Formula & Symmetry & Case & Functional & Remark & Result & expt. \\
\hline
HfTiCSi & Pmc21 & substitutional sulfur on the carbon site (SC), 1 of 8 replaced & DFT-PBE & - & unit-cell edge length a 3.413 Å; b lattice parameter 4.805 Å; length of lattice vector c 6.635 Å; mean dopant-site bond length (CN = 2) 2.403 Å; relative change in mean atomic volume 2.667 % & - \\
SnSi2CGe2 & P3m1 & neutral Si-on-Ge antisite (next to 4 Si), 24-atom cell, from the pure elements & PBE+D3(BJ) & doubtful: it includes the strain energy of another functional's geometry & formation energy -0.11 eV & - \\
Mo(111) surface & Im-3m & t_film = 10.0 Å & DFT (LDA) & doubtful: it includes the strain energy of another functional's geometry & surface energy per unit area 3.54 J/m2 & Mo (Im-3m): mean surface energy 2.6 J/m² \\
PdNi4 & C2/m & (001) surface, 10.6 Å film & DFT-r2SCAN & - & surface energy per unit area 2.56 J/m2 & - \\
KLaTi2O6 & I-42m & - & DFT-PBE & - & heat of formation -2.99 eV per atom & - \\
Ge4Se3S & R3m & - & PET-OMAD-S (machine-learned potential) & doubtful: it includes the strain energy of another functional's geometry & mixing energy relative to GeSe and GeS in the R3m structure 2.388 meV/atom & - \\
ZnSiN2 & R-3m & (11-20) surface, 8.5 Å film & RPBE & doubtful: it includes the strain energy of another functional's geometry & surface energy per unit area 1.57 J/m2 & - \\
BN & P-6m2 & two-dimensional (2D) nanosheet, 1-layer-thick film & DFT (LDA) & - & hole eff. mass (directional harmonic avg.) 0.616 m₀ & - \\
PbAl2SnO6 & R3 & substitutional phosphorus on the oxygen site (PO) (site 1 of 2), x_P = 16.7% & LDA (VWN) & - & computed widest band gap in the vicinity of the Fermi level 0.606 eV; computed energy separation between the highest filled and lowest empty states 0.000 eV & - \\
HfZrN2 & P4/mmm & (110) surface, 9.0 Å film & DFT-PBEsol & - & surface energy per unit area 1.74 J/m2 & - \\
YSc2Al2N5 & R3m & substitutional zirconium on the scandium site (ZrSc) (site 2 of 2), 1 of 8 replaced & DFT-PBE & - & computed energy separation between the highest filled and lowest empty states 0.000 eV & - \\
CaC2 & Cmcm & (001) surface, 9.5 Å film & SevenNet-l3i5 (machine-learned potential) & - & surface energy per unit area 0.48 J/m2 & - \\
wurtzite AlN & P63mc & (10-10) surface, 13.5 Å film & HSE06@PBE & - & electron affinity (EA) 2.52 eV & AlN (wurtzite, P63mc): electron affinity 1.9 eV (298 K) \\
Ga4Al2PAs5 & P3m1 & substitutional titanium on the gallium site (TiGa) (site 4 of 4), 1 of 12 replaced & DFT (LDA) & - & total spin moment m_s of the cell 0.982 μB; maximum spin magnetic moment on a single atom 0.586 μB & - \\
CaMgCo4O8 & Amm2 & - & r²SCAN+rVV10 & doubtful: the cell and its end members may not have kept one structure & mixing energy relative to CaCo2O4 and MgCo2O4 in the Cmcm structure 6.286 meV/atom & - \\
HfTiO4(100) surface & I-4m2 & t_film = 7.8 Å & SevenNet-l3i5 (machine-learned potential) & - & surface energy per unit area 0.69 J/m2 & - \\